Computed values

DFT (r2SCAN) run on triclinic TeSe3O (P1, triclinic) finished: calculated band gap = 1.27 eV
DFT (r2SCAN) run on monoclinic AlBPSb (Pm, monoclinic), biaxially strained by -3% in the (001) plane finished: calculated band gap = 0.00 eV
HSE03 run on Pd2Sn (P63/mmc) finished: calculated band gap = 0.00 eV [experimental value: Pd2Sn (C37, Pnma): band gap = 0 eV (a metal, no gap)]
hybrid DFT (HSE06) run on orthorhombic Ag2HgGeSe4 (Pmn21, orthorhombic), biaxially strained by +2% in the (001) plane finished: calculated band gap = 0.56 eV